Calculated properties

Crystal & Symmetry & Method & Theoretical VBM–CBM gap [eV] \\
\hline
In$_5$As$_4$Sb & I$\bar{4}$m2 & B3LYP & 0.20 \\